Calculated properties

1. α-cristobalite SiO2(101) surface with 4.9 single silanol groups per nm², band of the skeletal bend at B bonded to two Cl and O (one mode per cell) at the reacting site after the step O-H* + BCl3 → O-BCl2* + HCl, cell covering 1.6 square nanometres: DFT-PBEsol (remark: not checked against measurements; the product may have lower forms; less sure, as it couples to atoms that were held; rough, from few k-points) infrared intensity (per cell, summed over both in-plane directions) 13 km/mol